Q: What does r2SCAN give for vacancy-mediated Fe diffusion on the Ga sublattice in zinc blende AsGa (space group F-43m) (path: the lowest for long-range travel, charge -3) (remark: this method missed its lab check)?
A: The migration barrier at a hydrostatic volume change of -1.5% is 1.910 eV, the migration barrier at a hydrostatic volume change of +1.5% is 1.915 eV, the migration barrier at -2% biaxial strain in the (001) plane in the most favourable orientation is 1.803 eV, the migration barrier at +2% biaxial strain in the (001) plane in the most favourable orientation is 1.813 eV, the migration barrier at -1% strain under uniaxial stress along [110] in the most favourable orientation is 1.887 eV and the migration barrier at +1% strain under uniaxial stress along [110] in the most favourable orientation is 1.878 eV.